With r²SCAN, we obtain for tetragonal intermetallic MgPd2Cu (P4/mmm) a compression modulus of 136 GPa.

Calculations on monoclinic copper gold fluoride (CuAu2F8) (P21/c) with r2SCAN+U yield a saturation magnetisation μ_0M_s of 0.077 T.

With HSE, we obtain for Rb2CeW3O12 (R-3m) a theoretical minimum direct band gap of 3.33 eV, a theoretical band gap with SOC of 3.25 eV and a theoretical lowest direct bandgap including spin-orbit interaction of 3.25 eV.

With r2SCAN+U+rVV10, we obtain for monoclinic barium cobalt chloride (Ba2CoCl6) (P21/c) a modulus of rigidity (G) of 16.2 GPa, a tensile modulus of 42.9 GPa, a Poisson's ratio ν of 0.32, a density of 3.89 g/cm3, a bulk modulus of 40.0 GPa and an AU of 0.68.

With r2SCAN+rVV10, we obtain for monoclinic In(SeH)Se (Pc) an electron effective mass of 0.19 m_e.

With r²SCAN, we obtain for tetragonal intermetallic TaRh6Sn (P4/mmm) a PDOS(EF) of tantalum 5d orbitals per eV per atom of Ta of 0.25, a PDOS(EF) of rhodium 4d orbitals per eV per atom of Rh of 0.54, a PDOS(EF) of tin 5s orbitals per eV per atom of Sn of 0.024 and a PDOS(EF) of tin 5p orbitals per eV per atom of Sn of 0.10.

Calculations on orthorhombic intermetallic Sm2Co3Ga9 (Cmcm) with r²SCAN yield a modulus of rigidity (G) of 73.9 GPa, a tensile modulus of 184 GPa, a Poisson's ratio ν of 0.24, a density of 8.33 g/cm3, a bulk modulus of 118 GPa and an AU of 0.07.

With r²SCAN, we obtain for BaCaPdAg (R3m) a bare conduction-electron plasma energy Ep of 3.46 eV, a minimum Drude plasma frequency over polarization directions of 3.21 eV, a lowest plasmon energy ħω_pl of 7.91 eV, a plasmonic quality factor −ε1/ε2 at 633 nm of 0.53, an opaque-surface solar absorptance α_sol of 45 % and a fraction of daylight transmitted by a 10-nm-thick film of 44 %.